gaseous BH3, partial pressure 10 Pa in 100 Pa of N2
functional: unimolecular rate theory on ωB97M-V//PBE0-D3(BJ)
remark: this method missed its lab check on main-group rates; the vapour is mostly oligomers, which may decompose faster; faster routes may be missing
log10 of the total one-step unimolecular decomposition rate by way of monomers in s⁻¹ (100 °C): -44.9
log10 of the total one-step unimolecular decomposition rate by way of monomers in s⁻¹ (200 °C): -31.9
log10 of the total one-step unimolecular decomposition rate by way of monomers in s⁻¹ (300 °C): -23.5
log10 of the total one-step unimolecular decomposition rate by way of monomers in s⁻¹ (400 °C): -17.6

gaseous Cu(iPr-amd), 10 Pa in 100 Pa of N2, iPr-amd: N,N'-diisopropylacetamidinate
functional: unimolecular rate theory on ωB97M-V//PBE0-D3(BJ)
remark: this method missed its lab check on main-group rates; the vapour is mostly oligomers, which may decompose faster; faster routes may be missing
log10 of the total one-step unimolecular decomposition rate by way of monomers in s⁻¹ (100 °C): -19.2
log10 of the total one-step unimolecular decomposition rate by way of monomers in s⁻¹ (200 °C): -9.6
log10 of the total one-step unimolecular decomposition rate by way of monomers in s⁻¹ (300 °C): -4.0
log10 of the total one-step unimolecular decomposition rate by way of monomers in s⁻¹ (400 °C): -0.7
temperature at which the total one-step unimolecular decomposition rate by way of monomers reaches 0.01 s⁻¹: 355 °C